DFT results

At the r2SCAN level, a P atom occupying a Ge lattice site (PGe) (site 3 of 6) in orthorhombic SnGe3 in Pmn2_1, orthorhombic (4.17% P) shows a unit-cell parameter a of 4.207 angstrom, a unit cell dimension b of 13.59 angstrom, a c lattice constant of 7.205 angstrom, a doped-site bond distance d_avg, averaged over the 4 nearest neighbours of 2.530 angstrom and a ΔV_atom/V_atom of -0.025 %.
At the PBE level, an As atom occupying a Te lattice site (AsTe) (next to 1 Cd and 3 Zn) in trigonal CdZn2Te3 in P3m1, trigonal (8.33% As) shows a unit-cell parameter a of 4.413 angstrom, a c lattice constant of 11.01 angstrom, a doped-site bond distance d_avg, averaged over the 4 nearest neighbours of 2.496 angstrom and a ΔV_atom/V_atom of -2.364 %.
According to PBE, a Ca atom occupying a K lattice site (CaK) in cubic K2TaNbO6 in Fm-3m, cubic (1 in 6) has a unit-cell parameter a of 8.049 angstrom, a doped-site bond distance d_avg, averaged over the 12 nearest neighbours of 2.792 angstrom and a ΔV_atom/V_atom of -0.195 %.
At the rev-vdW-DF2 level, Fe2SSe in P4/nmm (under +1.5% of biaxial strain in the (001) plane) (remark: doubtful) shows a unit-cell parameter a of 3.654 angstrom and a c lattice constant of 10.30 angstrom.
According to r2SCAN, hexagonal CaAgAs in P6_3/mmc, hexagonal has a unit-cell parameter a of 4.460 angstrom, a c lattice constant of 7.796 angstrom, a theoretical density of 5.511 g/cm³, a nearest-neighbor distance averaged over all atoms of 2.793 angstrom and a closest atom–atom distance of 2.575 angstrom.
According to PBE, substitutional Sn (SnSi) in BC8 silicon (1 in 32) has a unit-cell parameter a of 6.698 angstrom, a doped-site bond distance d_avg, averaged over the 4 nearest neighbours of 2.605 angstrom and a ΔV_atom/V_atom of 1.899 %.
At the r2SCAN level, a Zn atom occupying an In lattice site (ZnIn) in a sheet of InGaSe2 (1 in 8) shows a unit-cell parameter a of 3.896 angstrom, a unit cell dimension b of 10.39 angstrom, a thickness d from the bottommost to the topmost atom of 3.315 angstrom, a doped-site bond distance d_avg, averaged over the 4 nearest neighbours of 2.494 angstrom and a relative variation of the area per atom of -1.438 %.
At the r2SCAN level, monoclinic TiSiC2 in Cm, monoclinic shows a unit-cell parameter a of 5.530 angstrom, a unit cell dimension b of 3.193 angstrom and a c lattice constant of 21.27 angstrom.
According to PBE, a Fe atom occupying a Co lattice site (FeCo) in delafossite PtCoO2 (under -2.25% of biaxial strain in the (0001) plane (on the ordered crystal's own axes), 14.3% Fe) has a unit-cell parameter a of 2.788 angstrom, a c lattice constant of 18.15 angstrom, a doped-site bond distance d_avg, averaged over the 6 nearest neighbours of 1.900 angstrom and a ΔV_atom/V_atom of 0.235 %.
At the PBEsol level, tetragonal Ga2SbP in P-4m2, tetragonal shows a unit-cell parameter a of 4.074 angstrom and a c lattice constant of 5.794 angstrom.
According to LDA, InGaPAs in R3m (under +1.5% of biaxial strain in the (0001) plane (on the ordered crystal's own axes)) has a unit-cell parameter a of 4.095 angstrom and a c lattice constant of 19.80 angstrom.
According to PBEsol, a Nb atom occupying a vanadium lattice site (Nb_{V}) in tetragonal TiVO4 in P-42_1m, tetragonal (1 in 4) has a unit-cell parameter a of 4.598 angstrom, a c lattice constant of 5.837 angstrom, a doped-site bond distance d_avg, averaged over the 6 nearest neighbours of 1.974 angstrom and a ΔV_atom/V_atom of 2.775 %.